Simulation summary

ordered Ta₀.₅Nb₀.₅Ru₃ (space group P4/mmm), neutral vacancy on the ruthenium sublattice (V_Ru) (next to 4 Nb and 8 Ru), 32-site supercell / DFT (LDA) / density of states within about 0.4 eV of the Fermi energy 1.072 states/eV per atom
NbP₂O₇ (space group Pa-3), niobium-site bismuth (Bi_Nb), 1/4 substitution / DFT-PBE (remark: doubtful) / density of states within about 0.4 eV of the Fermi energy 0.254 states/eV per atom
LaPd₂Sb₂ (space group P4/nmm), palladium-site lithium (Li_Pd) (4-fold site), doped with 25% lithium / DFT-r2SCAN (remark: doubtful: the average over energy may be far from the value at the Fermi level itself, and can even change the other way) / density of states within about 0.4 eV of the Fermi energy 0.347 states/eV per atom
Sn₂Si₄C₅Ge (space group Cm) / r²SCAN+SOC / density of states within about 0.4 eV of the Fermi energy 0.053 states/eV per atom
delta-WN / DFT (LDA) / density of states within about 0.4 eV of the Fermi energy 0.499 states/eV per atom
BaNaP₆ (space group Cm), sodium-site tantalum (Ta_Na), 1/4 substitution / DFT (LDA) / density of states within about 0.4 eV of the Fermi energy 0.299 states/eV per atom
TiSi (space group Cmmm), titanium-site zirconium (Zr_Ti), 1/16 substitution / DFT-PBEsol / density of states within about 0.4 eV of the Fermi energy 0.595 states/eV per atom
GdCo₃Ni₂ (space group Cmmm) / WC (remark: not the ground state) / density of states within about 0.4 eV of the Fermi energy 1.367 states/eV per atom / degree of spin polarisation around E_F -57.30 % / highest spin moment of any atom 6.821 μ_B
ordered Mg₀.₂Cd₀.₈Ag (space group P4/mmm), silver-site palladium (Pd_Ag) (site 2 of 3), doped with 20% palladium / DFT-PBEsol / density of states within about 0.4 eV of the Fermi energy 0.286 states/eV per atom
LiTiO₂ (space group I4₁/amd), lithium-site lead (Pb_Li), doped with 12.5% lead / PW91 / density of states within about 0.4 eV of the Fermi energy 0.410 states/eV per atom
Cd₆S₅Se (space group P-3m1), sulfur-site phosphorus (P_S) (site 2 of 3), 1/15 substitution / PBE+D3 (remark: doubtful) / density of states within about 0.4 eV of the Fermi energy 0.182 states/eV per atom
Au5CoSn6 (space group P-3m1), neutral Au vacancy (site 3 of 3), 36-atom cell / DFT-r2SCAN / density of states within about 0.4 eV of the Fermi energy 0.429 states/eV per atom
WHfO₄ (space group Cmmm), tungsten-site scandium (Sc_W), 1/4 substitution / vdW-DF-C09 (remark: doubtful) / density of states within about 0.4 eV of the Fermi energy 0.432 states/eV per atom
FePtPd₂Ni₄ (space group Pmm2), neutral vacancy on the nickel sublattice (V_Ni) (site 4 of 4), 32-atom simulation cell, -0.5% equibiaxial strain parallel to (010), a {100} plane of the underlying tetragonal lattice / DFT-PBEsol / density of states within about 0.4 eV of the Fermi energy 1.111 states/eV per atom / degree of spin polarisation around E_F -41.81 % / total spin moment m_s of the cell 24.2 μ_B / highest spin moment of any atom 2.962 μ_B
PtSeTe (space group P3m1), Sb substituting for Te, 1 in 9 / DFT-PBEsol / density of states within about 0.4 eV of the Fermi energy 0.304 states/eV per atom
Ti2CN (space group Cmmm), Sn substituting for Ti (site 1 of 4), 12.5% Sn / DFT-PBE / density of states within about 0.4 eV of the Fermi energy 0.324 states/eV per atom
CoPtSi4 (space group P4/mmm) / DFT (LDA) / density of states within about 0.4 eV of the Fermi energy 0.222 states/eV per atom
NbWAl6 (space group Cmmm), Zn substituting for Al (site 1 of 3), 1 in 24 / DFT-PBEsol / density of states within about 0.4 eV of the Fermi energy 0.276 states/eV per atom
Pt₃TeSe₅ (space group P3m1) / vdW-DF2 / density of states within about 0.4 eV of the Fermi energy 0.285 states/eV per atom
hexagonal GeSb2Te4 (space group R-3m), neutral Sb-on-Te antisite (next to 3 Ge and 3 Te), 28-atom cell / optB88-vdW / density of states within about 0.4 eV of the Fermi energy 0.470 states/eV per atom
MoGeSi (space group I4mm) / DFT-PBEsol / density of states within about 0.4 eV of the Fermi energy 0.178 states/eV per atom
Pd₅InP (space group P4/mmm) / WC / density of states within about 0.4 eV of the Fermi energy 0.227 states/eV per atom
NbMoSe₄, 2D sheet / GFN1-xTB (tight binding) / density of states within about 0.4 eV of the Fermi energy 0.591 states/eV per atom
α-ThSi2-type LaSi₂, neutral vacancy on the lanthanum sublattice (V_La), 30-site supercell / DFT-PBEsol / density of states within about 0.4 eV of the Fermi energy 0.479 states/eV per atom